Calculated properties

BaSr2UO6 (#7) / r²SCAN / E_above_hull 11 meV per atom / crystal binding energy relative to isolated atoms 6.15 eV atom⁻¹ / mass density 6.38 g/cc / spin-orbit-corrected formation energy per atom -3.366 eV atom⁻¹